{"compound": "Ca2Li5Al2", "space_group": "P4/mmm", "method": "DFT (LDA)", "lowest optical phonon at the zone centre (negative if imaginary) [cm⁻¹]": -78.58}
{"compound": "Ag6In2SnSb", "space_group": "P-6m2, No. 187", "method": "SevenNet-0 (machine-learned potential)", "lowest optical phonon at the zone centre (negative if imaginary) [cm⁻¹]": -28.27}
{"compound": "Cs2RbNbOF5", "space_group": "I4mm, No. 107", "method": "SevenNet-0 (machine-learned potential)", "lowest optical phonon at the zone centre (negative if imaginary) [cm⁻¹]": 13.02}
{"compound": "W3C", "space_group": "Pnma, No. 62", "method": "DFT-PBEsol", "lowest optical phonon at the zone centre (negative if imaginary) [cm⁻¹]": 44.28}
{"compound": "In3Al2BSb6", "space_group": "P3m1, No. 156", "method": "MACE-MPA-0 (machine-learned potential)", "lowest optical phonon at the zone centre (negative if imaginary) [cm⁻¹]": 23.71}
{"compound": "BaAg2SnSi", "space_group": "I4mm, No. 107", "method": "PET-OMat-S (machine-learned potential)", "lowest optical phonon at the zone centre (negative if imaginary) [cm⁻¹]": 39.13}
{"compound": "HfTi2Fe3Ir3Ga3", "space_group": "Imm2", "method": "PET-OMat-S (machine-learned potential)", "lowest optical phonon at the zone centre (negative if imaginary) [cm⁻¹]": 94.39}
{"compound": "Ga2TeSe", "space_group": "P63mc, No. 186", "method": "DFT (LDA)", "lowest optical phonon at the zone centre (negative if imaginary) [cm⁻¹]": 18.59}